1. amorphous HfO₂ with 6.7 OH per 100 Å² of surface, reaction C6H6N* + H2 → aniline + H* at a full inhibitor layer of aniline (bound by aniline + OH* → C6H6N* + H2O; 4.2 per nm²), 1.19 nm² cell: rev-vdW-DF2//r²SCAN+rVV10 (remark: r2SCAN+rVV10 missed its lab check on layers' densities and losses; a lower path may exist; one patch of a glass that a learned potential made) E_TS − E_IS, with the adsorbed state as initial state (IS) 1.01 eV, saddle-point energy relative to the isolated reactants 1.00 eV
2. hydroxylated α-cristobalite SiO₂(101) (4.9 OH/nm², single silanols), etch step (*CH2)(*O)2SiF + HF(g) → (*CH2)(*O)SiF2 + *OH (HF breaking the Si-O back bond; CH2 in place of one of the site's O neighbours), 1.63 nm² cell: HSE06-D3(BJ)//r²SCAN+rVV10 (remark: r2SCAN+rVV10 missed its lab check on barriers) E(TS) − E(adsorbed reactants) 1.72 eV, ΔE_TS vs. isolated reactants 1.03 eV, backward activation energy E_a,b 0.79 eV
3. β-Si₃N₄ (0001) slab with 6.0 surface NH₂ and 6.0 surface NH per square nanometer, etch step (*N)2(*NH)SiF + COF2(g) → (*N)2SiF2 + *NH(COF) (COF2 breaking the Si-N back bond (to *NH)), 1.50 nm² cell: ωB97M-V//r²SCAN+rVV10 (remark: r2SCAN+rVV10 missed its lab check on barriers) forward activation barrier starting from the adsorbed reactant 2.59 eV, ΔE_TS (relative to the separated reactants) 2.23 eV, activation barrier in the reverse direction 0.54 eV, overall barrier (largest rise from any state to a later one) 2.59 eV
4. uncovered Ir(111) surface, reaction AlHMe2 → AlMe2* + H* (dissociative adsorption), 1.02 nm² cell: RPBE//r²SCAN+rVV10 (remark: r2SCAN+rVV10 missed its lab check on barriers; a higher saddle may lie on the way; the saddle covers only a later part of the step; the saddle may be that of another motion) activation energy relative to the initial point of the path 0.04 eV, energy of the transition state above the separated reactants -2.20 eV
5. Si(100)-2×1 slab with one OH on every dimer atom on one side of the row and one H on every dimer atom on the other, reaction O-H* + SiH(NMe2)3 → O-SiH(NMe2)2* + HNMe2 (first ligand exchange), 1.18 nm² cell: HSE06-D3(BJ)//r²SCAN+rVV10 with a ωB97M-V cluster correction (remark: r2SCAN+rVV10 missed its lab check on barriers) E(TS) − E(adsorbed reactants) 0.38 eV, ΔE_TS (vs. separated reactants) -0.42 eV, activation barrier for the reverse reaction, starting from the adsorbed products 1.26 eV, overall kinetic barrier (largest E_later − E_earlier over all pairs of states, counting desorption) 0.43 eV
6. clean (111) surface of copper, reaction Zr(NMe2)4 → C8H23N4Zr* + H* (by C-H scission; Zr(NMe2)4 = tetrakis(dimethylamido)zirconium), 0.88 nm² cell: rev-vdW-DF2//r²SCAN+rVV10 (remark: r2SCAN+rVV10 missed its lab check on barriers; crowded by its periodic images) E_TS − E_IS, with the adsorbed state as initial state (IS) 0.75 eV, saddle-point energy relative to the isolated reactants -0.68 eV
7. alpha-AlF₃ (011̄2) slab with one surplus AlF₃ formula unit on the surface, ligand transfer F* + GaCl3 → Cl* + GaFCl2, which hands Cl to the added Al atom (originally bonded to 5 F), 1.92 nm² cell: rev-vdW-DF2//r²SCAN+rVV10 (remark: r2SCAN+rVV10 missed its lab check on barriers; a higher saddle may lie on the way; a lower path may exist; the barrier may be largely the molecule's release from another site) forward activation barrier starting from the adsorbed reactant 1.79 eV, ΔE_TS (relative to the separated reactants) 0.23 eV, reverse activation barrier relative to the adsorbed products 0.83 eV, overall barrier height with desorption, max(E_j − E_i) for state j after state i 2.22 eV
8. bare Mo(110), reaction MoO2Cl2 → MoO2Cl2* (between the inhibitors) at a full inhibitor layer of ethanethiol (bound by EtSH → C2H5S* + ½ H2; 5.9 per nm²), 1.54 nm² cell: r²SCAN+rVV10 (remark: not checked against measurements; the adsorbed precursor is ionized, so this holds only at about one per cell; the inhibitors move aside, over an unknown barrier; the top may be a constrained point on the way into the layer) E_TS − E_IS, with the adsorbed state as initial state (IS) 0.77 eV
9. amorphous silicon nitride with excess silicon and 13 at.% incorporated H (SiN:H, simulated as Si₅₂N₅₆H₁₆), reaction Si-H + HF → Si-F + H2 of one molecule with one Si-H bond, at the bond with the lowest transition state found: rev-vdW-DF2 on r²SCAN+rVV10 geometries (remark: barely checked against measurements; the glass is a bond-switching model; probably about 0.2 eV too low, to judge by coupled cluster on molecules) activation barrier ΔE‡ referenced to the molecule's most stable precursor state at the bond 1.08 eV
10. amorphous InGaZnO₄ with 6.9×10¹⁴ OH/cm², reaction O-SnMe3* + H2O → O-SnMe2(OH)* + CH4 (co-reactant's ligand exchange; following O-H* + SnMe4 → O-SnMe3* + CH4; the grafted Sn is bonded to one O of the surface), 1.16 nm² cell: rev-vdW-DF2//r²SCAN+rVV10 (remark: r2SCAN+rVV10 missed its lab check on barriers; a lower path may exist; one patch of a glass that a learned potential made) surface reaction barrier from the adsorbed reactant, E_act 1.39 eV, energy of the transition state above the separated reactants 0.74 eV, E_a,rev (from adsorbed products) 1.73 eV, overall kinetic barrier for reaction and desorption (largest cumulative climb between any state and a later one) 1.39 eV
11. otherwise H-passivated Ge(001)-2×1 surface, reaction Cl* + H* → HCl(g) (recombinative desorption) at the two atoms of one dimer (Ge-Cl and Ge-H), 2.56 nm² cell: RPBE//r²SCAN+rVV10 (remark: r2SCAN+rVV10 missed its lab check on barriers; a lower path may exist; no saddle was found) forward activation energy 1.44 eV
12. amorphous Al2O3 with 7.2 OH per nm², reaction O-H* + SiH3Me → O-SiH2Me* + H2 (SiH3Me = methylsilane), 1.11 nm² cell: ωB97M-V//r²SCAN+rVV10 (remark: r2SCAN+rVV10 missed its lab check on barriers; a higher saddle may lie on the way; includes a surface proton's move; one patch of a glass that a learned potential made; other bonds change too; the slab has a lower form) E_TS − E_IS, with the adsorbed state as initial state (IS) 0.99 eV
13. Si₀.₅Ge₀.₅(100)(2×1) with one H per dimer atom, etch step (*Ge)(*GeH)(*Si)SiF + HF(g) → (*Ge)(*Si)SiF2 + *GeH2 (HF breaking the Si-Ge dimer bond), at a site where one Si atom starts bonded to F at 1.61, Si at 2.36, Ge at 2.39, Ge at 2.45 Å, 1.22 nm² cell: ωB97M-V//r²SCAN+rVV10 (remark: r2SCAN+rVV10 missed its lab check on barriers; one random arrangement of the alloy) forward activation barrier starting from the adsorbed reactant 1.52 eV, ΔE_TS (relative to the separated reactants) 1.14 eV, activation barrier in the reverse direction 2.71 eV
14. clean (0001) surface of ruthenium, reaction [C6H6N]* + Ru(cymene)(chd) → [C6H6N]Ru(cymene)* + chd (Ru(cymene)(chd) = (1,3-cyclohexadiene)(p-cymene)ruthenium) at a full inhibitor layer of aniline (bound by aniline → C6H6N* + ½ H2; 1.9 per nm²), less one molecule per cell,, 1.57 nm² cell: optB88-vdW//r²SCAN+rVV10 (remark: not checked against measurements; crowded by its periodic images; from a constrained structure, not a true saddle) E_TS − E_IS, with the adsorbed state as initial state (IS) 1.34 eV
15. clean Si(001)-2×1 with a single Sb atom immediately beneath the site, reaction SiH3CH3(g) → SiH2CH3* + H* (dissociative adsorption) at the two atoms of one dimer (bare Si and bare Si), 2.36 nm² cell: RPBE//r²SCAN+rVV10 (remark: r2SCAN+rVV10 missed its lab check on barriers) surface reaction barrier from the adsorbed reactant, E_act 0.40 eV, energy of the transition state above the separated reactants 0.37 eV, ΔE‡_rev 1.87 eV
16. ZnF₂(110) surface, ligand transfer F* + BCl3 → Cl* + BFCl2, which hands Cl to a top Zn atom (originally bonded to 5 F), 1.65 nm² cell: r²SCAN+rVV10 (remark: this method missed its lab check on barriers; no saddle was found) forward activation barrier starting from the adsorbed reactant 0.49 eV, overall barrier height with desorption, max(E_j − E_i) for state j after state i 0.49 eV
17. NiAl(110) surface carrying 6.5 Cl atoms per nm² on its terrace, etch step *AlCl + *Cl → AlCl2(g) (the Al is an adatom, and takes Cl from the terrace), 0.92 nm² cell: rev-vdW-DF2//r²SCAN+rVV10 (remark: not checked against measurements) barrier height 0.07 eV, reverse activation barrier relative to the adsorbed products 0.26 eV
18. clean TiN(100), reaction ZnEt2 → ZnEt* + Et* (ZnEt2 = diethylzinc), 1.16 nm² cell: r²SCAN+rVV10 (remark: this method missed its lab check on barriers) E_TS − E_IS, with the adsorbed state as initial state (IS) 1.35 eV, saddle-point energy relative to the isolated reactants 0.07 eV
19. Pt(111) bearing 0.9 terrace F per nm², etch step *PtF4 + *F → PtF5(g) (the Pt is an adatom, and takes F from the terrace), 1.07 nm² cell: r²SCAN+rVV10 (remark: not checked against measurements; its electronic state is in doubt) forward activation energy, relative to the initial state (IS) 1.02 eV, reverse activation barrier relative to the adsorbed products 0.61 eV
20. clean (110) surface of tungsten, reaction Hf(OtBu)4 → C16H35HfO4* + H* (by C-H scission; Hf(OtBu)4 = tetrakis(tert-butoxo)hafnium) at a full inhibitor layer of 3-hexyne (bound by hexyne → C6H9* + ½ H2; 3.4 per nm²), less one molecule per cell,, 1.48 nm² cell: rev-vdW-DF2//r²SCAN+rVV10 (remark: not checked against measurements; an unconfirmed saddle; its electronic state is in doubt) E_TS − E_IS, with the adsorbed state as initial state (IS) 1.20 eV
21. hydroxylated rutile SnO₂(110) with 4.7 on-top OH and 4.7 bridging OH per square nanometre, reaction O-H* + SnCl4 → O-SnCl3* + HCl (first ligand exchange), 1.29 nm² cell: ωB97M-V//r²SCAN+rVV10 (remark: r2SCAN+rVV10 missed its lab check on barriers; a higher saddle may lie on the way; no saddle was found; sensitive to the slab's thickness) surface reaction barrier from the adsorbed reactant, E_act 1.22 eV, overall kinetic barrier for reaction and desorption (largest cumulative climb between any state and a later one) 1.22 eV
22. amorphous Ta₂O₅ with 4.7 OH per 100 Å² of surface, reaction O-H* + HfCp(OMe)3 → O-Hf(C5H5)(OMe)2* + MeOH (HfCp(OMe)3 = (cyclopentadienyl)trimethoxohafnium), 1.27 nm² cell: optB88-vdW//r²SCAN+rVV10 (remark: r2SCAN+rVV10 missed its lab check on barriers; includes a rearrangement of the surface; one patch of a glass that a learned potential made; the slab has a lower form) E_TS − E_IS, with the adsorbed state as initial state (IS) 0.44 eV
23. otherwise clean pseudomorphic Si₀.₂₅Ge₀.₇₅(001)-2×1 on Si (−3.0% in-plane strain), reaction Cl* + H* → HCl(g) (recombinative desorption) at the two atoms of one dimer (Si-Cl and Si-H), 2.36 nm² cell: HSE06-D3(BJ)//r²SCAN+rVV10 (remark: r2SCAN+rVV10 missed its lab check on barriers; one random arrangement of the alloy; the saddle may be that of another motion) forward activation energy 2.42 eV, E_b,rev from an intermediate state 1.28 eV, overall kinetic barrier for reaction and desorption (largest cumulative climb between any state and a later one) 2.78 eV
24. InF₃(011̄2) surface, ligand transfer F* + Si(CH3)4 → CH3* + SiF(CH3)3, which hands CH3 to a top In atom (originally bonded to 6 F), 1.17 nm² cell: HSE06-D3(BJ)//r²SCAN+rVV10 (remark: r2SCAN+rVV10 missed its lab check on barriers; a lower path may exist) forward activation barrier starting from the adsorbed reactant 0.89 eV, ΔE_TS (relative to the separated reactants) 0.45 eV, reverse activation barrier relative to the adsorbed products 1.53 eV, overall barrier height with desorption, max(E_j − E_i) for state j after state i 0.98 eV
25. H-covered Si(001)-2×1, with one C atom just under the site, reaction GeH4(g) + H* → GeH3* + H2(g) (exchange with a surface group; the molecule's Ge atom gives one of its own H atoms to the leaving group, and takes the surface's) at a surface Si atom, 2.36 nm² cell: ωB97M-V//r²SCAN+rVV10 (remark: not checked against measurements) surface reaction barrier from the adsorbed reactant, E_act 2.27 eV, energy of the transition state above the separated reactants 1.98 eV, E_a,rev (from adsorbed products) 2.26 eV, overall kinetic barrier for reaction and desorption (largest cumulative climb between any state and a later one) 2.27 eV
26. clean GaN(101̄0) surface, etch step CH2F2(g) → CH2F (on 1 N) + F (on 1 Ga) (CH2F2 breaking its C-F bond), 0.99 nm² cell: rev-vdW-DF2//r²SCAN+rVV10 (remark: not checked against measurements) E(TS) − E(adsorbed reactants) 1.25 eV, ΔE_TS vs. isolated reactants 0.72 eV, backward activation energy E_a,b 3.18 eV, overall energy barrier (largest rise from any state to a later one) 1.25 eV